Calculated properties

r2SCAN gives Sr4V4O11 (space group Cmmm) a shear modulus of elasticity of 91 GPa and a Young's modulus (Y) of 229 GPa.

r2SCANh predicts that triclinic Sc4As2O9 (space group P1) has a computed minimum direct band gap of 4.13 eV, a computed energy gap including spin-orbit interaction of 3.83 eV, a mass density of 3.73 g/cm3 and an energy relative to the most stable decomposition products of 167 meV/atom.

HSE06, on the structure from r2SCAN, of the electrons alone, at long wavelengths predicts that orthorhombic calcium aluminum fluoride (Ca2AlF7) (space group Pnma) has a birefringence Δn calculated with HSE06 of 0.017 and a refractive index from the HSE06 hybrid functional of 1.416.

r2SCAN gives monoclinic AgBTeS (space group Cc) an E_form of -0.1 eV/atom.

HSE06 predicts that orthorhombic calcium bismuth tantalum oxide (CaBi2Ta2O9) (space group Cmc21) has a computed minimum direct band gap of 4.22 eV, a mass density of 8.46 g/cm3 and an energy relative to the most stable decomposition products of -19 meV/atom.

an index that was given by hand predicts that monoclinic yttrium nitride (Y6N5) (space group C2/m) (gap: HSE06) (remark: with an index that was given by hand) has a mask-induced best-focus difference between two pitches of 17.7 nm, an absorber thickness for OD = 3 at λ = 193 nm of 82 nm and a thin-film refractive index (n) at λ = 193 nm of 5.10.

r2SCAN predicts that monoclinic actinium silver selenide (AcAgSe2) (space group P21/c) has a shear modulus of elasticity of 24 GPa and a Young's modulus (Y) of 63 GPa.

r2SCAN gives tetragonal erbium cobalt silicide (ErCo2Si2) (space group I4/mmm) (remark: 4f moments left out) a magnetic moment of 0.0 μB/atom.